1. InTlCl6 (space group R-3, No. 148): DFT (LDA) Hill shear modulus 17.25 GPa, E_Hill 45.88 GPa, C11 67.79 GPa, C12 35.40 GPa, C13 34.81 GPa
2. Pd4AuCuSn2 (space group Pmmm, No. 47): PET-OMat-S (machine-learned potential) Hill shear modulus 36.08 GPa, E_Hill 99.03 GPa, isotropic Poisson ratio (VRH) 0.372, longitudinal wave velocity of the polycrystalline aggregate 3.922 km/s, transverse sound velocity v_t of the polycrystalline aggregate 1.769 km/s, Debye temperature from elastic wave velocities 232.7 K